Simulation summary

compound	symmetry	system	functional	remark	calculated electronic band gap [eV]	measured
trigonal LiBSe2	P3m1, no. 156	under biaxial strain of +3% in the (0001) plane, other dimensions fixed	LDA	-	0.00	-
rhombohedral ScAlGa2N4	R3m, no. 160	(0001) in-plane biaxial strain of +0.8%	PBE	-	1.25	-
rhombohedral V3BiSb	R-3m, no. 166	-	r2SCAN	-	0.00	-
tetragonal Ba2AlTaO6	P4/mmm, no. 123	-	GW (G0W0 from PBE)	-	2.41	-
gamma-Nb4N3	I4/mmm, no. 139	(001) in-plane biaxial strain of -2.4%	PBE	-	0.00	unstrained NbN0.75 (alloy): band gap = 0 eV (metallic, no gap)
Sb2Se2Te	R-3m	-	PBE	-	0.18	-
GeSiAs2O	Cc	-	HSE06@PBE	doubtful: the step to a band edge, which was taken from another method's bands, may not hold here	1.31	-
trigonal B3PAsSb	P3m1, no. 156	-	r2SCAN0	-	1.88	-
HfVSe2Te2	-	free-standing 2D crystal, uniaxial ε = +1% along the shortest lattice translation	PBE	-	0.00	-
ZnSn3O4	P4mm	at 2 GPa	HSE06@PBE	-	1.22	-
orthorhombic PbSi2CGe2	Imm2, no. 44	-	SCAN	-	0.00	-
monoclinic InGaAl2P4	Pm, no. 6	-	PBE0@PBE	-	2.73	-
orthorhombic SrSnO3	Imma, no. 74	-	mBJ	-	3.11	SrSnO3 (orthorhombic perovskite, Pnma): band gap = 4.27 eV (indirect)
trigonal LaAgOS	P3m1, no. 156	(0001) in-plane biaxial strain of +0.8%	PBE	-	0.23	-
monoclinic InSe	-	at a pressure of 0.5 GPa	HSE06	doubtful: this method may have relaxed the cell to another structure than the given one	0.00	InSe (ε and β) at ambient pressure: band gap = 1.25 eV (298 K, direct, approximate)
MoAg	R-3m	on the lattice of MoCu	r2SCAN+rVV10	-	0.00	-